Simulation summary

LaPt₂GaGe (P4/nmm, tetragonal)
functional: r2SCAN meta-GGA
electric field gradient Vzz at La: 4.58 ×10²¹ V/m²
η of the EFG at La: 0.00
La quadrupolar coupling magnitude: 22.8 MHz
max. NQR freq. (La): 4.89 MHz
electric field gradient Vzz at Ga: -2.17 ×10²¹ V/m²
η of the EFG at Ga: 0.00